Simulation summary

When Rb vacancy in Rb2Li2SiO4 (P-1) (site 2i at 0.03 0.15 0.27) is calculated with r2SCAN with HSE06 band edges (remark: further charges may be stable), the emission width at 300 K (electron capture at charge 0) is 0.75 eV.
When La on Al's site in La4Al2O9 (P21/c) (site 4e at 0.15 0.19 0.62) is calculated with r2SCAN with HSE06 band edges, the zero phonon line (electron capture at charge +1) is 4.65 eV, the relaxation energy (electron capture at charge +1) is 1.42 eV, the mean phonon energy (electron capture at charge +1) is 53 meV, the lower bound on the Huang Rhys factor (electron capture at charge +1) is 26.6, the classical barrier to nonradiative capture (electron capture at charge +1) is 1.84 eV and the emission peak if radiative (electron capture at charge +1) is 3.23 eV.
When F on O's site next to Ga on Hf's site in HfZrO4 (Pc) (an ordered alloy) is calculated with HSE (remark: the host may rearrange around F_O–Ga_Hf(-2); some electrons of Ga_Hf(-3) may be the host's own; the host may rearrange around Ga_Hf(-3)), the binding energy (positive if they attract) (Fermi level at the conduction band's bottom) is 0.52 eV.
When the (011) surface of Bi2WO6 (Aea2) (ending in O over Bi, O and O and, on the other side, ending in O over Bi) is calculated with r²SCAN, the mean surface energy is 0.67 J/m² and the mean tensile surface stress averaged over directions is 0.0 N/m.